Computed values

- Si(111) with one H on each top Si atom, etch step (*Si)SiH2Cl + H(g) → *Si• + SiH3Cl(g) (H• breaking the last Si-Si back bond), 1.15 nm² cell: HSE06-D3(BJ)//r2SCAN+rVV10 (remark: not checked against measurements) adsorption energy before reaction (negative if bound) -0.02 eV, reaction energy ΔE = E(separated products) − E(separated reactants) -0.72 eV, energy change from the separated reactants to the products as adsorbed, desorption not included -1.11 eV, product desorption energy 0.38 eV
- otherwise hydrogen-covered silicon (110) surface, reaction Ge2H6(g) → GeH3* + GeH3* (dissociative adsorption; GeH3 goes to the Si atom and GeH3 to the Ge atom) at two bonded surface atoms (bare Si and bare Ge), 1.25 nm² cell: rev-vdW-DF2//r2SCAN+rVV10 (remark: not checked against measurements; other bonds change too; the product isn't quite the equation's) overall reaction energy, from the separated reactants to the product -0.76 eV
- the reaction TiF4* → TiF3* + F* on Si-terminated C54-TiSi2(111): rev-vdW-DF2 (remark: this method puts whole depositions too far uphill) ΔrE for separately adsorbed species -0.17 eV
- an adatom of Ti on free-standing monolayer arsenene (buckled honeycomb): HSE06 hybrid DFT (remark: such values missed their lab check) acceptor level (0/−) above Ev 2.00 eV, acceptor level (0/−) below Ec 0.27 eV, defect level ε(0/-1) with respect to the vacuum level -3.86 eV
- amorphous HfO2 surface with an OH density of 6.7 nm⁻², reaction SnCl4 → SnCl3* + Cl*, 1.19 nm² cell: ωB97M-V//r2SCAN+rVV10 (remark: r2SCAN+rVV10 missed its lab check on barriers; one patch of a glass that a learned potential made) activation barrier from the adsorbed state 0.89 eV, transition-state energy relative to the separated reactants -1.29 eV
- bare W(110), C atom (bonded to H and 2 C, and to 2 W of the surface; C-C 1.49 to 1.50 Å, C-surface W 2.23 to 2.48 Å; one of 2 alike) of intact adsorbed RuCp2, coverage 0.88 per nm²: PBEsol ΔSCF on r2SCAN+rVV10 geometries (remark: its lab check passed, but had no case like this; partly dissociated, with a bond stretched by over 18%) C 1s core-level binding energy relative to EF (calibrated against one experimental peak) 284.44 eV
- In-Ga-Zn oxide (amorphous, 10:1:1 metal atomic ratio), In atom (bonded to 6 O; to 5 O without the defect; 3.88 Å from the defect) at an O vacancy (charge 0; the missing O was bonded to 3 In; nearest metals In at 1.9 Å, In at 2.0 Å, In at 2.3 Å, In at 3.5 Å and In at 3.8 Å): r2SCAN meta-GGA (remark: not checked against measurements; a learned potential made the glass; it may ionize in a larger cell; with the core hole its sign may differ) In 1s binding energy shift in the initial-state approximation, relative to the In mean in the pristine film -0.18 eV, initial-state In 1s core-level shift (CLS) from the same atom's binding energy in the pristine structure -0.04 eV
- the gas-phase reaction MoI4 → MoI3 + I: a collision-limit estimate on PBE0-D3(BJ) (remark: not checked against measurements) maximum possible log10 k∞ at 200 °C, k∞ in s⁻¹ -7.1, maximum possible log10 k∞ at 300 °C, k∞ in s⁻¹ -2.8, maximum possible log10 k∞ at 400 °C, k∞ in s⁻¹ 0.2